WSO$_6$ [P4/mmm, No. 123] was studied in PET-OMat-S (machine-learned potential), where its elastic constant C44 equals 84.21 GPa.
TiHf$_2$P$_2$O [I4/mmm, No. 139] was studied in SevenNet-0 (machine-learned potential), where its elastic constant C44 equals 44.90 GPa, its Poisson's ratio (Hill average) equals 0.317, its longitudinal speed of sound in a polycrystal equals 5.224 km/s, its transverse speed of sound in a polycrystal equals 2.704 km/s and its elastic Debye temperature equals 357.2 K.
NiTi$_2$Si$_6$ [I4/mmm, No. 139] was studied in PET-OMat-S (machine-learned potential), where its elastic constant C44 equals 104.8 GPa, its Poisson's ratio (Hill average) equals 0.230, its longitudinal speed of sound in a polycrystal equals 7.852 km/s, its transverse speed of sound in a polycrystal equals 4.652 km/s and its elastic Debye temperature equals 618.0 K.
chalcopyrite lithium thioindate was studied in PET-OMat-S (machine-learned potential), where its elastic constant C44 equals 26.01 GPa, its Poisson's ratio (Hill average) equals 0.295, its longitudinal speed of sound in a polycrystal equals 4.265 km/s, its transverse speed of sound in a polycrystal equals 2.299 km/s and its elastic Debye temperature equals 267.4 K.
Al$_5$Co$_3$Ru$_2$ [P-6m2, No. 187] was studied in SevenNet-0 (machine-learned potential), where its elastic constant C44 equals 33.56 GPa, its Poisson's ratio (Hill average) equals 0.332, its longitudinal speed of sound in a polycrystal equals 5.277 km/s, its transverse speed of sound in a polycrystal equals 2.644 km/s and its elastic Debye temperature equals 365.6 K.
Within PET-OMAD-S (machine-learned potential), Al$_3$Ga$_5$N$_3$As$_5$ [P3m1, No. 156] is found to have an elastic constant C44 of 37.24 GPa.
Within SevenNet-0 (machine-learned potential), Fe$_8$MoW$_3$ [P3m1, No. 156] is found to have an elastic constant C44 of 69.30 GPa.
Ba2NbTaO6 [P4/mmm] was studied in MACE-MPA-0 (machine-learned potential), where its elastic constant C44 equals 61.32 GPa, its Poisson's ratio (Hill average) equals 0.299, its longitudinal speed of sound in a polycrystal equals 5.880 km/s, its transverse speed of sound in a polycrystal equals 3.149 km/s and its elastic Debye temperature equals 432.1 K.
CaBaF$_2$Cl$_2$ [P4mm, No. 99] was studied in SevenNet-0 (machine-learned potential), where its elastic constant C44 equals 10.30 GPa, its Poisson's ratio (Hill average) equals 0.348, its longitudinal speed of sound in a polycrystal equals 4.157 km/s, its transverse speed of sound in a polycrystal equals 2.009 km/s and its elastic Debye temperature equals 244.2 K.
Mg$_4$S$_2$SeTe [P3m1, No. 156] was studied in PET-OMat-S (machine-learned potential), where its elastic constant C44 equals 13.81 GPa, its Poisson's ratio (Hill average) equals 0.350, its longitudinal speed of sound in a polycrystal equals 4.747 km/s, its transverse speed of sound in a polycrystal equals 2.280 km/s and its elastic Debye temperature equals 255.6 K.
Within SevenNet-l3i5+D3(BJ) (machine-learned potential), AlGa$_2$LuS$_6$ [R3, No. 146] is found to have an elastic constant C44 of 21.17 GPa, a Poisson's ratio (Hill average) of 0.357, a longitudinal speed of sound in a polycrystal of 5.155 km/s, a transverse speed of sound in a polycrystal of 2.429 km/s and an elastic Debye temperature of 304.9 K.
Within GGA-PBEsol, trigonal In2GaAlO4 [P-3m1, #164] is found to have an elastic constant C44 of 51.54 GPa.